DFT results

Crystal & Symmetry & Case & Method & Result \\
\hline
ZrPtSe2Te2 & P3m1 & I substituting for Se (next to 3 Zr), 1 in 8 & rVV10 & electronic DOS in a window of about ±0.4 eV centered on the Fermi energy 0.352 states/eV per atom \\
rhombohedral Si$_4$C$_3$Sn (11-20) & R3m & 5.0 Å film & PBEsol & work function Φ 4.86 eV \\
KNaPH & P3m1 & (11-20) surface, 9.9 Å film & r²SCAN & VBM depth below vacuum 3.09 eV \\
monoclinic Hf$_3$Fe$_2$Si$_4$ (010) & C2/m & 7.8 Å film & HSEsol & electronic DOS in a window of about ±0.2 eV centered on the Fermi energy 0.303 states/eV per atom; DOS spin polarization near E$_F$ -0.19 %; maximum local spin moment 2.906 Bohr magnetons \\